Simulation summary

According to r²SCAN, U$_2$Hf (space group P6/mmm, #191) (remark: the magnetic order is undecided) has a max. atomic moment of 0.93 μB and a magnitude of the spin polarization at the Fermi level of 9 %. At the r²SCAN level, perovskite EuRhO$_3$ shows a max. atomic moment of 6.08 μB and a J$_s$ of 1.18 T. According to r²SCAN, TiMn$_2$As (space group Cmcm, #63) has a max. atomic moment of 2.98 μB, a J$_s$ of 0.00 T and a magnitude of the spin polarization at the Fermi level of 0.0 %. According to r2SCAN+U+rVV10, LiAg$_2$TiCl$_6$ (space group C2/m, #12) (remark: the magnetic order is undecided) has a max. atomic moment of 0.84 μB, a J$_s$ of 0.05 T and an energy advantage of parallel spin alignment over the best alternative arrangement of 0.0 meV per magnetic atom. According to r²SCAN, ThFeSbN (space group P4/nmm, #129) has a max. atomic moment of 3.01 μB, a J$_s$ of 0.00 T and an energy advantage of parallel spin alignment over the best alternative arrangement of -222 meV per magnetic atom. At the r2SCAN+U level, CdFe2OCl6 (space group R-3) shows a max. atomic moment of 3.54 μB, a J$_s$ of 0.00 T and an energy advantage of parallel spin alignment over the best alternative arrangement of -196 meV per magnetic atom. According to r²SCAN, BeCrVO$_4$ (space group Pnma, #62) has a max. atomic moment of 2.43 μB, a J$_s$ of 0.00 T and an energy advantage of parallel spin alignment over the best alternative arrangement of -11 meV per magnetic atom. According to r2SCAN+U, BeMnSiO$_4$ (space group Pc, #7) has a max. atomic moment of 4.13 μB, a J$_s$ of 0.00 T and an energy advantage of parallel spin alignment over the best alternative arrangement of -7.3 meV per magnetic atom.